First-principles data

Crystal, Symmetry, Case, Functional, Remark, Result, observed
Sn2CdMgO6, R3, "silver replacing magnesium (Ag_Mg), 1 in every 4 substituted", PBEsol, -, net spin magnetisation per cell 1 μ_B; maximum spin magnetic moment on a single atom 0.402 μ_B, -
GeSi5, P-1, "neutral germanium vacancy (V_Ge), cell size N_atoms = 24", HSE06@PBE, "doubtful: the cell, or its vacuum, may be too small for this result", calculated max. energy gap near EF 0.773 eV; calculated energy gap between occupied and unoccupied states 0.773 eV, -
InNaSe2, R-3m, "titanium replacing indium (Ti_In), x_Ti = 14.3%", WC, doubtful, net spin magnetisation per cell 1 μ_B, -
chalcopyrite ZnSnP2, I-42d, -, PBEsol, -, enthalpy of formation -0.19 eV atom⁻¹, formation enthalpy -86.6 kJ/mol
AlP, -, "(110) surface slab, ≈10 Å thick, P → N substitution at the outermost P sites", PBEsol, -, avg. NN distance rNN 2.112 Å; vertical height h between the lowest and highest atoms 6.564 Å; substituent–host NN distance in the slab 1.876 Å, -
GaAgSeTe, P3m1, -, PBEsol, -, a-axis lattice constant 3.841 Å; unit cell dimension c 6.877 Å; ρ_calc 7.262 g/cc; avg. NN distance rNN 2.754 Å; shortest nearest-neighbor distance 2.668 Å, -
GaS, -, free-standing 2D crystal, HSE06@PBE, -, ionization energy 6.80 eV, -
Zn2Na2O3, P4_32_12, "chlorine replacing oxygen (Cl_O) (4-fold site), 1 in every 12 substituted", SevenNet-l3i5 (machine-learned potential), -, substitution energy 1.23 eV, -